First-principles data

We ran r2SCAN + Boltzmann transport with a constant relaxation time on Ca5Pd2 [C2/c] (r2SCAN structure, axes b < c < a) (remark: this method missed its lab check on Hall coefficients for a constant mean free path) and found that its direction-averaged ordinary low-field Hall coefficient R_H at 295 K (negative for electrons) is -3.69 ×10⁻¹⁰ m³/C. We ran r2SCAN + Boltzmann transport with a constant mean free path on LaCuAl3 [I4mm, No. 107] (structure optimized with r2SCAN) (remark: this method missed its lab check) and found that its weak-field ordinary Hall coefficient at 295 K with the magnetic field along the a axis is 4.18 ×10⁻¹⁰ m³/C, its 295 K low-field ordinary Hall coefficient (B along c, electrons negative, holes positive) is 4.36 ×10⁻¹⁰ m³/C and its direction-averaged ordinary low-field Hall coefficient R_H at 295 K (negative for electrons) is 4.24 ×10⁻¹⁰ m³/C. When Ba4Bi3 [I-43d, No. 220] (structure optimized with r2SCAN) is calculated with r2SCAN + Boltzmann transport with a constant mean free path (remark: this method missed its lab check; without dispersion, so weakly bound layers or chains may lie too far apart), the ordinary R_H (295 K, B → 0) is 14.7 ×10⁻¹⁰ m³/C. We ran r2SCAN with spin–orbit coupling + Boltzmann transport with a constant mean free path on Sr3In11 [Immm, No. 71] (r2SCAN-optimized geometry with lattice parameters a < b < c) (remark: the same calculation in r2SCAN missed its lab check; a component's sign depends on the scattering that is assumed) and found that its weak-field ordinary Hall coefficient at 295 K with the magnetic field along the a axis is 1.57 ×10⁻¹⁰ m³/C, its low-field Hall coefficient R_0 for H ∥ b at T = 295 K is 3.85 ×10⁻¹⁰ m³/C, its 295 K low-field ordinary Hall coefficient (B along c, electrons negative, holes positive) is -3.33 ×10⁻¹⁰ m³/C and its direction-averaged ordinary low-field Hall coefficient R_H at 295 K (negative for electrons) is 0.700 ×10⁻¹⁰ m³/C.